Calculated properties

At the PBEsol level, cesium hexabromoselenate [Fm-3m] ((001) in-plane biaxial strain of +0.5%) shows a volume of 34.0 Å³ per atom.